Computed values

formula  space group  theory  result
tetragonal NbZr$_2$Te$_2$  I4/mmm, no. 139  rVV10  volume per atom 25.3 Å³ per atom
Ti6Si2As  P-62m  GGA-PBEsol  bulk modulus B$_0$ 151 GPa